Calculated properties

compound & system & functional & remark & segregation energy of Be from the film's middle, negative if favorable [eV per Be] \\
\hline
slab model of the tetragonal ZrO2 (101) surface (P42/nmc, free-standing, 6 cation layers) & 3.6 × 3.6 × 5.2 Å cell setting, bare surfaces, 1 Zr replaced by Be in the topmost cation layer and 1 O removed from the slab per 45 Å² cell & one-shot HSE06 on r2SCAN+rVV10 orbitals and geometries & the same calculation in r2SCAN+rVV10 missed its lab check; the doped film is only metastable with the dopants in the middle & -1.569 \\